Relaxed structures from a DFT study of SiMe3(NMe2) adsorbed on bare anatase TiO2(001)

They can include metastable forms and reference structures, such as a clean host or a free molecule. Learned potentials proposed many of the starting structures, and made any amorphous part.

A slab (5 C, 15 H, 1 N, 72 O, 1 Si and 36 Ti atoms), relaxed in r2SCAN+rVV10 with the first 54 atoms held:
130
Lattice="11.3252 0 0 0 11.3252 0 0 0 29" pbc="T T F"
O 3.769 2.027 5
O 7.544 2.027 5
O 11.319 2.027 5
O 3.769 5.802 5
O 7.544 5.802 5
O 11.319 5.802 5
O 3.769 9.577 5
O 7.544 9.577 5
O 11.319 9.577 5
Ti 3.769 3.681 5.552
Ti 7.544 3.681 5.552
Ti 11.319 3.681 5.552
Ti 3.769 7.456 5.552
Ti 7.544 7.456 5.552
Ti 11.319 7.456 5.552
Ti 3.769 11.231 5.552
Ti 7.544 11.231 5.552
Ti 11.319 11.231 5.552
O 1.882 0.134 5.915
O 5.657 0.134 5.915
O 9.432 0.134 5.915
O 1.882 3.909 5.915
O 5.657 3.909 5.915
O 9.432 3.909 5.915
O 1.882 7.684 5.915
O 5.657 7.684 5.915
O 9.432 7.684 5.915
O 3.769 3.637 7.476
O 7.544 3.637 7.476
O 11.319 3.637 7.476
O 3.769 7.412 7.476
O 7.544 7.412 7.476
O 11.319 7.412 7.476
O 3.769 11.187 7.476
O 7.544 11.187 7.476
O 11.319 11.187 7.476
Ti 1.881 3.761 7.87
Ti 5.657 3.761 7.87
Ti 9.432 3.761 7.87
Ti 1.881 7.536 7.87
Ti 5.657 7.536 7.87
Ti 9.432 7.536 7.87
Ti 1.881 11.311 7.87
Ti 5.657 11.311 7.87
Ti 9.432 11.311 7.87
O 1.881 1.839 8.29
O 5.657 1.839 8.29
O 9.432 1.839 8.29
O 1.881 5.614 8.29
O 5.657 5.614 8.29
O 9.432 5.614 8.29
O 1.881 9.389 8.29
O 5.657 9.389 8.29
O 9.432 9.389 8.29
O 9.291 3.767 9.803
O 5.59 7.514 9.846
O 5.605 11.248 9.849
O 1.853 3.744 9.866
O 5.802 3.737 9.88
O 1.895 7.486 9.86
O 9.447 7.507 9.856
O 1.825 11.262 9.896
O 9.513 11.262 9.865
Ti 9.395 5.637 10.225
Ti 1.849 9.434 10.249
Ti 5.609 9.412 10.247
Ti 9.482 9.443 10.233
Ti 5.75 1.85 10.291
Ti 9.468 1.914 10.277
Ti 1.856 5.609 10.261
Ti 5.683 5.63 10.265
Ti 1.734 1.876 10.406
O 11.235 1.843 10.536
O 7.558 9.37 10.63
O 7.552 1.486 10.708
O 3.871 1.771 10.666
O 3.764 5.511 10.681
O 11.284 5.579 10.708
O 7.534 5.8 10.672
O 0.005 9.211 10.675
O 3.72 9.34 10.702
O 9.143 2.614 12.112
O 1.959 1.977 12.21
O 9.367 5.443 12.21
O 5.653 9.425 12.22
O 9.509 9.519 12.239
O 5.769 2.029 12.335
O 1.831 5.6 12.294
O 5.673 5.801 12.251
O 1.788 9.472 12.324
Ti 3.762 1.76 12.525
Ti 7.53 9.458 12.496
Ti 3.772 5.517 12.58
Ti 11.306 9.051 12.63
Ti 3.741 9.312 12.6
Ti 7.518 1.574 12.729
Ti 11.316 5.626 12.658
Ti 7.491 6.1 12.66
O 3.792 0.034 13.055
H 11.017 0.445 13.136
O 3.825 3.867 13.117
O 3.733 7.603 13.074
O 11.208 7.384 13.227
O 7.568 11.153 13.193
O 7.646 7.792 13.277
Ti 9.129 3.781 13.568
H 1.315 0.278 13.812
O 10.879 4.356 13.904
C 0.255 0.207 14.047
O 7.73 4.943 13.991
O 8.159 2.384 14.28
H 9.214 10.76 14.422
N 11.245 10.157 14.519
H 11.312 0.956 14.797
H 2.88 8.528 14.84
H 3.118 10.32 14.898
H 9.462 9.112 15.041
C 9.845 10.133 15.043
C 2.74 9.438 15.428
H 0.127 7.334 15.803
Si 0.972 9.656 15.93
H 9.804 10.527 16.062
H 3.347 9.327 16.332
C 0.274 8.068 16.597
H 1.408 0.606 16.828
H 10.649 8.205 17.114
C 0.911 11.03 17.193
H 0.982 7.644 17.313
H 11.234 11.306 17.523
H 1.462 10.695 18.076

A slab (72 O and 36 Ti atoms), relaxed in r2SCAN+rVV10 with the first 54 atoms held:
108
Lattice="11.3252 0 0 0 11.3252 0 0 0 25" pbc="T T F"
O 3.769 2.027 5
O 7.544 2.027 5
O 11.319 2.027 5
O 3.769 5.802 5
O 7.544 5.802 5
O 11.319 5.802 5
O 3.769 9.577 5
O 7.544 9.577 5
O 11.319 9.577 5
Ti 3.769 3.681 5.552
Ti 7.544 3.681 5.552
Ti 11.319 3.681 5.552
Ti 3.769 7.456 5.552
Ti 7.544 7.456 5.552
Ti 11.319 7.456 5.552
Ti 3.769 11.231 5.552
Ti 7.544 11.231 5.552
Ti 11.319 11.231 5.552
O 1.882 0.134 5.915
O 5.657 0.134 5.915
O 9.432 0.134 5.915
O 1.882 3.909 5.915
O 5.657 3.909 5.915
O 9.432 3.909 5.915
O 1.882 7.684 5.915
O 5.657 7.684 5.915
O 9.432 7.684 5.915
O 3.769 3.637 7.476
O 7.544 3.637 7.476
O 11.319 3.637 7.476
O 3.769 7.412 7.476
O 7.544 7.412 7.476
O 11.319 7.412 7.476
O 3.769 11.187 7.476
O 7.544 11.187 7.476
O 11.319 11.187 7.476
Ti 1.881 3.761 7.87
Ti 5.657 3.761 7.87
Ti 9.432 3.761 7.87
Ti 1.881 7.536 7.87
Ti 5.657 7.536 7.87
Ti 9.432 7.536 7.87
Ti 1.881 11.311 7.87
Ti 5.657 11.311 7.87
Ti 9.432 11.311 7.87
O 1.881 1.839 8.29
O 5.657 1.839 8.29
O 9.432 1.839 8.29
O 1.881 5.614 8.29
O 5.657 5.614 8.29
O 9.432 5.614 8.29
O 1.881 9.389 8.29
O 5.657 9.389 8.29
O 9.432 9.389 8.29
O 9.278 3.766 9.804
O 5.604 7.521 9.848
O 5.609 11.246 9.847
O 1.872 3.744 9.873
O 5.78 3.734 9.889
O 1.962 7.482 9.854
O 9.365 7.503 9.854
O 1.788 11.258 9.892
O 9.547 11.261 9.861
Ti 9.384 5.636 10.227
Ti 1.897 9.436 10.225
Ti 9.431 9.453 10.209
Ti 5.753 1.845 10.311
Ti 9.465 1.925 10.291
Ti 1.863 5.609 10.267
Ti 5.671 5.629 10.273
Ti 5.619 9.413 10.255
Ti 1.734 1.88 10.42
O 11.235 1.87 10.531
O 0.001 9.021 10.566
O 7.57 9.409 10.649
O 7.554 1.472 10.719
O 3.866 1.736 10.693
O 3.767 5.521 10.704
O 11.283 5.598 10.693
O 7.514 5.765 10.688
O 3.725 9.364 10.704
O 9.133 2.623 12.124
O 1.958 1.959 12.223
O 9.362 5.451 12.202
O 5.67 9.458 12.222
O 9.574 9.632 12.225
O 5.763 2.001 12.344
O 1.833 5.625 12.29
O 5.652 5.891 12.269
O 1.731 9.589 12.285
Ti 11.306 8.996 12.394
Ti 7.54 9.508 12.537
Ti 3.75 1.742 12.554
Ti 3.765 5.544 12.61
Ti 3.737 9.403 12.623
Ti 11.309 5.635 12.656
Ti 7.485 6.135 12.66
Ti 7.527 1.576 12.765
O 3.792 0.02 13.121
O 3.832 3.893 13.096
O 11.191 7.398 13.163
O 3.674 7.745 13.175
O 7.708 7.835 13.254
O 7.621 11.163 13.275
Ti 9.116 3.81 13.57
O 10.865 4.376 13.898
O 7.718 4.985 13.984
O 8.104 2.442 14.28

A slab (5 C, 15 H, 1 N, 72 O, 1 Si and 36 Ti atoms), relaxed in r2SCAN+rVV10 with the first 54 atoms held:
130
Lattice="11.3252 0 0 0 11.3252 0 0 0 29" pbc="T T F"
O 3.769 2.027 5
O 7.544 2.027 5
O 11.319 2.027 5
O 3.769 5.802 5
O 7.544 5.802 5
O 11.319 5.802 5
O 3.769 9.577 5
O 7.544 9.577 5
O 11.319 9.577 5
Ti 3.769 3.681 5.552
Ti 7.544 3.681 5.552
Ti 11.319 3.681 5.552
Ti 3.769 7.456 5.552
Ti 7.544 7.456 5.552
Ti 11.319 7.456 5.552
Ti 3.769 11.231 5.552
Ti 7.544 11.231 5.552
Ti 11.319 11.231 5.552
O 1.882 0.134 5.915
O 5.657 0.134 5.915
O 9.432 0.134 5.915
O 1.882 3.909 5.915
O 5.657 3.909 5.915
O 9.432 3.909 5.915
O 1.882 7.684 5.915
O 5.657 7.684 5.915
O 9.432 7.684 5.915
O 3.769 3.637 7.476
O 7.544 3.637 7.476
O 11.319 3.637 7.476
O 3.769 7.412 7.476
O 7.544 7.412 7.476
O 11.319 7.412 7.476
O 3.769 11.187 7.476
O 7.544 11.187 7.476
O 11.319 11.187 7.476
Ti 1.881 3.761 7.87
Ti 5.657 3.761 7.87
Ti 9.432 3.761 7.87
Ti 1.881 7.536 7.87
Ti 5.657 7.536 7.87
Ti 9.432 7.536 7.87
Ti 1.881 11.311 7.87
Ti 5.657 11.311 7.87
Ti 9.432 11.311 7.87
O 1.881 1.839 8.29
O 5.657 1.839 8.29
O 9.432 1.839 8.29
O 1.881 5.614 8.29
O 5.657 5.614 8.29
O 9.432 5.614 8.29
O 1.881 9.389 8.29
O 5.657 9.389 8.29
O 9.432 9.389 8.29
O 9.291 3.767 9.803
O 5.589 7.513 9.846
O 5.605 11.248 9.849
O 1.852 3.744 9.866
O 5.802 3.737 9.88
O 1.895 7.486 9.86
O 9.447 7.507 9.856
O 1.825 11.262 9.896
O 9.513 11.262 9.865
Ti 9.395 5.637 10.225
Ti 1.849 9.434 10.249
Ti 5.608 9.412 10.247
Ti 9.482 9.443 10.233
Ti 5.75 1.85 10.291
Ti 9.468 1.914 10.277
Ti 1.855 5.609 10.261
Ti 5.683 5.63 10.265
Ti 1.734 1.876 10.406
O 11.235 1.843 10.537
O 7.557 9.37 10.63
O 7.552 1.486 10.708
O 3.871 1.771 10.665
O 3.764 5.511 10.681
O 11.284 5.579 10.708
O 7.534 5.8 10.672
O 0.005 9.211 10.675
O 3.719 9.341 10.702
O 9.142 2.614 12.112
O 1.959 1.979 12.209
O 9.367 5.443 12.21
O 5.653 9.425 12.22
O 9.509 9.519 12.239
O 5.769 2.03 12.335
O 1.831 5.601 12.293
O 5.673 5.801 12.251
O 1.788 9.472 12.324
Ti 3.762 1.761 12.524
Ti 7.53 9.458 12.495
Ti 3.772 5.517 12.58
Ti 11.306 9.05 12.629
Ti 3.741 9.311 12.601
Ti 7.518 1.575 12.729
Ti 11.316 5.626 12.659
Ti 7.491 6.1 12.66
O 3.792 0.035 13.054
H 11.019 0.443 13.129
O 3.825 3.868 13.117
O 3.734 7.602 13.073
O 11.209 7.384 13.227
O 7.567 11.153 13.192
O 7.646 7.792 13.276
Ti 9.129 3.781 13.568
H 1.314 0.279 13.81
O 10.879 4.356 13.904
C 0.253 0.208 14.043
O 7.73 4.943 13.991
O 8.16 2.383 14.28
H 9.212 10.765 14.423
N 11.243 10.159 14.517
H 11.308 0.959 14.79
H 2.872 8.531 14.833
H 3.113 10.323 14.891
H 9.458 9.115 15.035
C 9.843 10.135 15.041
C 2.737 9.442 15.422
H 0.124 7.342 15.796
Si 0.97 9.661 15.928
H 9.803 10.525 16.062
H 3.347 9.329 16.323
C 0.271 8.073 16.593
H 1.41 0.61 16.823
H 10.646 8.209 17.11
C 0.911 11.036 17.189
H 0.979 7.645 17.308
H 11.234 11.314 17.518
H 1.461 10.701 18.072

A slab (5 C, 15 H, 1 N, 72 O, 1 Si and 36 Ti atoms), relaxed in r2SCAN+rVV10 with the first 54 atoms held:
130
Lattice="11.3252 0 0 0 11.3252 0 0 0 29" pbc="T T F"
O 3.769 2.027 5
O 7.544 2.027 5
O 11.319 2.027 5
O 3.769 5.802 5
O 7.544 5.802 5
O 11.319 5.802 5
O 3.769 9.577 5
O 7.544 9.577 5
O 11.319 9.577 5
Ti 3.769 3.681 5.552
Ti 7.544 3.681 5.552
Ti 11.319 3.681 5.552
Ti 3.769 7.456 5.552
Ti 7.544 7.456 5.552
Ti 11.319 7.456 5.552
Ti 3.769 11.231 5.552
Ti 7.544 11.231 5.552
Ti 11.319 11.231 5.552
O 1.882 0.134 5.915
O 5.657 0.134 5.915
O 9.432 0.134 5.915
O 1.882 3.909 5.915
O 5.657 3.909 5.915
O 9.432 3.909 5.915
O 1.882 7.684 5.915
O 5.657 7.684 5.915
O 9.432 7.684 5.915
O 3.769 3.637 7.476
O 7.544 3.637 7.476
O 11.319 3.637 7.476
O 3.769 7.412 7.476
O 7.544 7.412 7.476
O 11.319 7.412 7.476
O 3.769 11.187 7.476
O 7.544 11.187 7.476
O 11.319 11.187 7.476
Ti 1.881 3.761 7.87
Ti 5.657 3.761 7.87
Ti 9.432 3.761 7.87
Ti 1.881 7.536 7.87
Ti 5.657 7.536 7.87
Ti 9.432 7.536 7.87
Ti 1.881 11.311 7.87
Ti 5.657 11.311 7.87
Ti 9.432 11.311 7.87
O 1.881 1.839 8.29
O 5.657 1.839 8.29
O 9.432 1.839 8.29
O 1.881 5.614 8.29
O 5.657 5.614 8.29
O 9.432 5.614 8.29
O 1.881 9.389 8.29
O 5.657 9.389 8.29
O 9.432 9.389 8.29
O 9.305 3.766 9.803
O 5.613 7.512 9.846
O 5.606 11.252 9.848
O 1.854 3.742 9.875
O 5.779 3.736 9.88
O 1.883 7.486 9.857
O 9.429 7.507 9.858
O 1.829 11.264 9.892
O 9.519 11.265 9.865
Ti 9.39 5.637 10.226
Ti 5.618 9.412 10.243
Ti 9.485 9.444 10.23
Ti 5.754 1.85 10.29
Ti 9.471 1.917 10.28
Ti 1.845 5.609 10.263
Ti 5.663 5.629 10.264
Ti 1.853 9.428 10.251
Ti 1.737 1.867 10.409
O 11.24 1.844 10.546
O 7.57 9.396 10.629
O 7.554 1.495 10.71
O 3.87 1.767 10.674
O 3.75 5.533 10.693
O 11.28 5.591 10.716
O 7.522 5.761 10.667
O 11.322 9.212 10.676
O 3.733 9.318 10.677
O 9.142 2.628 12.114
O 1.963 1.912 12.226
O 9.365 5.46 12.21
O 5.649 5.816 12.25
O 5.666 9.438 12.205
O 5.77 2.038 12.339
O 1.822 5.633 12.302
O 1.798 9.492 12.273
O 9.51 9.518 12.261
Ti 3.768 1.742 12.528
Ti 7.54 9.474 12.493
Ti 3.755 5.537 12.601
Ti 7.472 6.085 12.638
Ti 11.307 9.087 12.632
Ti 3.756 9.338 12.582
Ti 7.521 1.588 12.736
Ti 11.306 5.665 12.671
H 0.019 0.529 12.949
O 3.843 0.011 13.06
O 3.806 3.883 13.104
O 11.211 7.425 13.247
O 3.716 7.678 13.172
O 7.617 7.777 13.208
O 7.594 11.169 13.201
Ti 9.13 3.798 13.571
H 9.811 0.269 13.84
C 10.895 0.306 13.924
O 10.877 4.387 13.908
O 7.726 4.947 13.988
H 2.024 11.085 14.092
O 8.161 2.399 14.286
N 0.077 10.326 14.446
H 11.184 1.122 14.591
C 1.498 10.521 14.856
H 8.743 8.359 15.039
H 1.984 9.554 14.996
H 8.182 10.043 15.21
C 8.795 9.255 15.655
H 1.553 11.078 15.796
H 0.413 7.668 15.985
Si 10.52 9.822 15.976
H 9.771 0.759 16.64
H 8.349 9.012 16.625
C 0.195 8.442 16.725
C 10.433 0.005 17.073
H 1.136 8.776 17.163
H 0.068 0.474 17.29
H 10.932 7.975 17.519
H 9.996 11.028 18.029

A slab (5 C, 15 H, 1 N, 72 O, 1 Si and 36 Ti atoms), relaxed in r2SCAN+rVV10 with the first 54 atoms held:
130
Lattice="11.3252 0 0 0 11.3252 0 0 0 29" pbc="T T F"
O 3.769 2.027 5
O 7.544 2.027 5
O 11.319 2.027 5
O 3.769 5.802 5
O 7.544 5.802 5
O 11.319 5.802 5
O 3.769 9.577 5
O 7.544 9.577 5
O 11.319 9.577 5
Ti 3.769 3.681 5.552
Ti 7.544 3.681 5.552
Ti 11.319 3.681 5.552
Ti 3.769 7.456 5.552
Ti 7.544 7.456 5.552
Ti 11.319 7.456 5.552
Ti 3.769 11.231 5.552
Ti 7.544 11.231 5.552
Ti 11.319 11.231 5.552
O 1.882 0.134 5.915
O 5.657 0.134 5.915
O 9.432 0.134 5.915
O 1.882 3.909 5.915
O 5.657 3.909 5.915
O 9.432 3.909 5.915
O 1.882 7.684 5.915
O 5.657 7.684 5.915
O 9.432 7.684 5.915
O 3.769 3.637 7.476
O 7.544 3.637 7.476
O 11.319 3.637 7.476
O 3.769 7.412 7.476
O 7.544 7.412 7.476
O 11.319 7.412 7.476
O 3.769 11.187 7.476
O 7.544 11.187 7.476
O 11.319 11.187 7.476
Ti 1.881 3.761 7.87
Ti 5.657 3.761 7.87
Ti 9.432 3.761 7.87
Ti 1.881 7.536 7.87
Ti 5.657 7.536 7.87
Ti 9.432 7.536 7.87
Ti 1.881 11.311 7.87
Ti 5.657 11.311 7.87
Ti 9.432 11.311 7.87
O 1.881 1.839 8.29
O 5.657 1.839 8.29
O 9.432 1.839 8.29
O 1.881 5.614 8.29
O 5.657 5.614 8.29
O 9.432 5.614 8.29
O 1.881 9.389 8.29
O 5.657 9.389 8.29
O 9.432 9.389 8.29
O 9.303 3.765 9.803
O 5.614 7.512 9.846
O 5.606 11.252 9.848
O 1.857 3.741 9.875
O 5.779 3.736 9.88
O 1.885 7.486 9.857
O 9.429 7.507 9.858
O 1.829 11.264 9.892
O 9.52 11.266 9.864
Ti 9.391 5.637 10.225
Ti 5.619 9.412 10.243
Ti 9.486 9.445 10.229
Ti 5.754 1.849 10.292
Ti 9.471 1.916 10.28
Ti 1.847 5.608 10.262
Ti 5.664 5.629 10.264
Ti 1.854 9.428 10.251
Ti 1.737 1.866 10.409
O 11.24 1.846 10.545
O 7.572 9.398 10.63
O 7.554 1.494 10.711
O 3.87 1.766 10.676
O 3.751 5.534 10.693
O 11.28 5.588 10.713
O 7.522 5.762 10.667
O 11.323 9.21 10.675
O 3.734 9.319 10.677
O 9.143 2.624 12.116
O 1.962 1.911 12.227
O 9.365 5.454 12.208
O 5.667 9.439 12.205
O 5.77 2.035 12.34
O 1.823 5.632 12.301
O 5.65 5.816 12.251
O 1.797 9.494 12.272
O 9.514 9.526 12.263
Ti 3.768 1.741 12.529
Ti 7.542 9.477 12.495
Ti 3.756 5.537 12.601
Ti 7.474 6.085 12.638
Ti 11.307 9.086 12.63
Ti 3.756 9.339 12.583
Ti 7.522 1.586 12.738
Ti 11.306 5.661 12.667
O 3.842 0.01 13.062
H 0.021 0.559 13.053
O 3.807 3.883 13.104
O 11.207 7.421 13.237
O 3.716 7.679 13.172
O 7.622 7.778 13.206
O 7.595 11.168 13.21
Ti 9.13 3.798 13.571
H 9.808 0.234 13.912
O 10.877 4.386 13.909
C 10.89 0.284 14.01
O 7.728 4.95 13.99
H 2.029 11.063 14.114
O 8.158 2.401 14.286
N 0.089 10.29 14.475
H 11.156 1.072 14.721
C 1.515 10.48 14.87
H 8.713 8.361 15.032
H 2.005 9.511 14.982
H 8.226 10.06 15.251
C 8.807 9.236 15.673
H 0.393 7.537 15.842
H 1.581 11.016 15.822
Si 10.558 9.716 15.995
C 0.208 8.266 16.633
H 8.355 8.985 16.637
H 9.907 0.631 16.837
H 1.166 8.55 17.072
C 10.543 11.145 17.198
H 0.198 0.232 17.44
H 10.95 7.765 17.409
H 10.104 10.785 18.133

A slab (5 C, 15 H, 1 N, 72 O, 1 Si and 36 Ti atoms), relaxed in r2SCAN+rVV10 with the first 54 atoms held:
130
Lattice="11.3252 0 0 0 11.3252 0 0 0 29" pbc="T T F"
O 3.769 2.027 5
O 7.544 2.027 5
O 11.319 2.027 5
O 3.769 5.802 5
O 7.544 5.802 5
O 11.319 5.802 5
O 3.769 9.577 5
O 7.544 9.577 5
O 11.319 9.577 5
Ti 3.769 3.681 5.552
Ti 7.544 3.681 5.552
Ti 11.319 3.681 5.552
Ti 3.769 7.456 5.552
Ti 7.544 7.456 5.552
Ti 11.319 7.456 5.552
Ti 3.769 11.231 5.552
Ti 7.544 11.231 5.552
Ti 11.319 11.231 5.552
O 1.882 0.134 5.915
O 5.657 0.134 5.915
O 9.432 0.134 5.915
O 1.882 3.909 5.915
O 5.657 3.909 5.915
O 9.432 3.909 5.915
O 1.882 7.684 5.915
O 5.657 7.684 5.915
O 9.432 7.684 5.915
O 3.769 3.637 7.476
O 7.544 3.637 7.476
O 11.319 3.637 7.476
O 3.769 7.412 7.476
O 7.544 7.412 7.476
O 11.319 7.412 7.476
O 3.769 11.187 7.476
O 7.544 11.187 7.476
O 11.319 11.187 7.476
Ti 1.881 3.761 7.87
Ti 5.657 3.761 7.87
Ti 9.432 3.761 7.87
Ti 1.881 7.536 7.87
Ti 5.657 7.536 7.87
Ti 9.432 7.536 7.87
Ti 1.881 11.311 7.87
Ti 5.657 11.311 7.87
Ti 9.432 11.311 7.87
O 1.881 1.839 8.29
O 5.657 1.839 8.29
O 9.432 1.839 8.29
O 1.881 5.614 8.29
O 5.657 5.614 8.29
O 9.432 5.614 8.29
O 1.881 9.389 8.29
O 5.657 9.389 8.29
O 9.432 9.389 8.29
O 9.371 7.522 9.797
O 1.892 3.733 9.877
O 5.745 3.723 9.882
O 9.316 3.755 9.853
O 1.925 7.49 9.854
O 5.634 7.503 9.859
O 1.806 11.264 9.878
O 5.645 11.256 9.851
O 9.482 11.259 9.871
Ti 9.402 5.657 10.238
Ti 1.883 9.428 10.23
Ti 5.615 9.408 10.248
Ti 9.418 9.421 10.221
Ti 5.725 1.852 10.299
Ti 9.474 1.906 10.275
Ti 1.874 5.603 10.273
Ti 5.68 5.623 10.291
Ti 1.738 1.87 10.405
O 11.237 1.836 10.523
O 11.317 9.123 10.632
O 7.544 9.335 10.648
O 3.842 1.728 10.694
O 3.787 5.514 10.697
O 11.3 5.546 10.655
O 7.536 5.641 10.716
O 3.73 9.343 10.68
O 7.555 1.574 10.752
O 9.441 6.214 12.083
O 1.925 1.93 12.236
O 5.647 9.499 12.205
O 9.477 9.512 12.22
O 5.714 1.965 12.345
O 9.252 2.406 12.306
O 1.853 5.754 12.251
O 5.681 5.83 12.288
O 1.789 9.653 12.254
Ti 11.323 9.186 12.496
Ti 7.517 9.418 12.542
Ti 3.724 1.741 12.56
Ti 3.774 5.563 12.597
Ti 11.278 5.878 12.573
Ti 7.58 6.092 12.649
Ti 3.741 9.411 12.608
Ti 7.457 1.501 12.758
O 3.774 3.908 13.119
O 3.768 0.04 13.176
O 3.699 7.763 13.186
O 0.071 7.634 13.292
O 7.597 11.103 13.271
O 7.535 7.791 13.354
H 10.294 11.258 13.465
O 10.813 4.553 13.635
H 0.71 0.251 13.837
Ti 9.271 3.386 13.825
O 8.062 4.809 13.789
C 11.088 11.181 14.214
O 7.896 2.278 14.369
H 1.112 2.533 14.559
H 11.216 10.144 14.576
H 0.692 4.012 15.403
N 10.537 2.501 15.517
C 0.641 2.929 15.46
H 8.05 0.381 15.657
Si 10.51 0.706 15.792
C 8.849 0.099 16.338
H 1.178 2.592 16.351
H 9.909 4.302 16.432
H 8.888 10.332 16.395
C 9.865 3.225 16.627
H 8.822 2.917 16.696
H 1.463 0.347 16.78
C 0.429 0.275 17.12
H 8.611 0.465 17.34
H 0.253 10.565 17.423
H 10.365 3.046 17.586
H 0.321 0.892 18.015
